Computed values

Calculations on the gas-phase dissociative electron attachment e⁻ + InMe2(OAc) → InMe2⁻ + OAc with PBE0-D3(BJ)//ωB97X-D3(BJ) (remark: not checked against measurements) yield a reaction threshold energy from thermochemistry at 0 K of 3.18 eV.

Calculations on the gas-phase dissociative ionization e⁻ + AlHPh → AlH + Ph⁺ + 2 e⁻ with CCSD(T)//ωB97X-D3(BJ) (remark: not checked against measurements) yield a reaction threshold energy from thermochemistry at 0 K of 10.64 eV.

With CCSD(T)//ωB97X-D3(BJ), we obtain for the gas-phase dissociative ionization e⁻ + GeMe2(NH2)2 → GeMe(NH2)2⁺ + CH3 + 2 e⁻ (remark: not checked against measurements) a reaction threshold energy from thermochemistry at 0 K of 9.25 eV.

Calculations on the gas-phase dissociative ionization e⁻ + SiH3CH2SiH2Me → SiH3CH2SiHCH3⁺ (rearranged) + H + 2 e⁻ (parent molecule: 1,3-disilabutane) with PBE0-D3(BJ)//ωB97X-D3(BJ) (remark: not checked against measurements) yield a reaction threshold energy from thermochemistry at 0 K of 9.96 eV.

Calculations on dissociative electron ionisation of an isolated InCl(AsH3) molecule into In(AsH3)⁺, atomic chlorine and 2 outgoing electrons with B2GP-PLYP-D3(BJ)//ωB97X-D3(BJ) (remark: not checked against measurements) yield a reaction threshold energy from thermochemistry at 0 K of 9.66 eV.

With ωB97M-V//ωB97X-D3(BJ), we obtain for the gas-phase dissociative ionization e⁻ + Sn(OH)(Me-amd) → Sn(Me-amd)⁺ + OH + 2 e⁻ (Me-amd: N,N'-dimethylacetamidinato) (remark: not checked against measurements) a reaction threshold energy from thermochemistry at 0 K of 9.55 eV.

Calculations on the gas-phase dissociative ionization e⁻ + MoFCl5 → MoFCl4⁺ + Cl + 2 e⁻ with ωB97M-V//ωB97X-D3(BJ) (remark: not checked against measurements) yield a reaction threshold energy from thermochemistry at 0 K of 10.53 eV.

Calculations on the gas-phase dissociative ionization e⁻ + HfMe2 → HfMe + CH3⁺ + 2 e⁻ with B2GP-PLYP-D3(BJ)//ωB97X-D3(BJ) (remark: not checked against measurements; the spin-orbit correction may lower a closed shell slightly too much) yield a reaction threshold energy from thermochemistry at 0 K of 12.80 eV.

With CCSD(T)//ωB97X-D3(BJ), we obtain for dissociative electron capture by gaseous CF3OCH3 to form the CF3O⁻ anion and neutral CH3 (parent molecule: methyl trifluoromethyl ether) (remark: not checked against measurements) a reaction threshold energy from thermochemistry at 0 K of -0.36 eV.

With r2SCAN-D4//ωB97X-D3(BJ), we obtain for the gas-phase ion-pair formation e⁻ + SiMe3(SMe) → SiMe2(SMe)⁺ + CH3⁻ + e⁻ (remark: not checked against measurements) a reaction threshold energy from thermochemistry at 0 K of 9.75 eV.

With B2GP-PLYP-D3(BJ)//ωB97X-D3(BJ), we obtain for dissociative electron ionisation of an isolated C2HCl3 molecule into CCl2CCl⁺, atomic hydrogen and 2 outgoing electrons (parent molecule: trichloroethylene) (remark: this method's mean absolute error is over its lab check's limit) a reaction threshold energy from thermochemistry at 0 K of 13.39 eV.

With CCSD(T)//ωB97X-D3(BJ), we obtain for the polar dissociation of an isolated IrO2Cl2 molecule to IrOCl2⁺ and O⁻ by electron impact (remark: not checked against measurements; some of this molecule's thresholds have a large triples correction) a reaction threshold energy from thermochemistry at 0 K of 11.37 eV.